Computed values

r2SCAN with HSE06 band edges gives S on B's site in BaBiBS4 in C2/m a PL FWHM (300 K, electron capture, initial charge 0) of 0.58 eV.

r2SCAN with HSE06 band edges predicts that an Al dopant on a Hf site in triclinic Hf1 Na2 O7 Si2 in P$\bar{1}$ (remark: further charges may be stable) has a PL FWHM (300 K, electron capture, initial charge 0) of 0.88 eV.